| crystal | system | functional | remark | log10 of the uptake rate on F-covered TiN over that on SiO2 (150 °C) | log10 of the uptake rate on F-covered TiN over that on SiO2 (250 °C) | log10 of the uptake rate on F-covered TiN over that on SiO2 (350 °C) |
|---|---|---|---|---|---|---|
| TiN(111), with a full layer of F in the places of the next N versus amorphous SiO2 with 4.1 OH per nm² | initial uptake of Mo(CO)6 with no inhibitor, precursor at 10 Pa | transition-state theory on optB88-vdW//r2SCAN+rVV10 (no better than guessing on published processes) | r2SCAN+rVV10 missed its lab check on sticking probabilities; first steps on ideal surfaces, not a film's selectivity; one patch of a glass that a learned potential made; the slab has a lower form; this approach missed its lab check on selectivity; uptake on F-covered TiN may be too low | -8.8 | -6.8 | -5.4 |